DFT results

DFT-PBE run on Dy2Rh3Si [R-3m, No. 166] finished: volume = 17 Å³/atom
an independent-particle absorption spectrum (r2SCAN, shifted to HSE06's gap) run on KLiSi2O5 [P21, No. 4], gap: HSE06, wavelength: 589, thickness: 500 finished: Abbe number = 77.8
DFT (r2SCAN) run on La2Ni6Zn11 [R32, No. 155] finished: volume = 15 Å³/atom
hybrid DFT (HSE06) run on LiF [Fm-3m] finished: calculated least direct gap = 11.79 eV; vs experimental value: band gap 13.6 eV (NaCl structure)